{"compound": "2H-AlN", "system": "Cl on the N site (Cl_N), neutral, Cl relaxed off-center, defect concentration 1 × 10²⁰ cm⁻³, directionally averaged", "method": "HSE06 (partly with r2SCAN force constants) + T-matrix and Boltzmann transport", "remark": "the same calculation in r2SCAN missed its lab check; the change in the bonds probably reaches beyond the atoms calculated", "lattice thermal conductivity κL at 300 K in the mass-only approximation for defect scattering [W/m-K]": 269, "lattice thermal conductivity κL at 300 K including only the force-constant perturbation of the defect [W/m-K]": 95.5}
{"compound": "monoclinic HfO2", "space_group": "No. 14", "system": "H interstitial next to the H interstitial (H_i–H_i), net magnetization 1 μB (q = +1), 0 μB (q = 0), metastable geometry for q = 0", "method": "DD-r2SCAN", "remark": "one charge is never the lowest (negative U); a lower electronic state was found; the host also self-traps holes; such values missed their lab check", "Eem^vert (h⁺ capture, initial q = 0) [eV]": 5.19}
{"compound": "gas-phase dissociation Hdmap → CH3CH(CH2)OH + NMe2", "system": "parent molecule: 1-dimethylamino-2-propanol", "method": "B2GP-PLYP-D3(BJ)//ωB97X-D3(BJ)", "remark": "not checked against measurements", "bond strength (BDE, 0 K) [eV]": 3.36}
{"compound": "amorphous Ga-Zn oxide (Ga:Zn = 5:1)", "system": "O atom (bonded to 3 Ga at 1.90 to 1.98 Å), defect-free, quenched sample 2", "method": "r2SCAN with semicore states", "remark": "such values missed their lab check; a learned potential made the glass", "electric quadrupole coupling constant C_Q of the O-17 nucleus [MHz]": 5.88}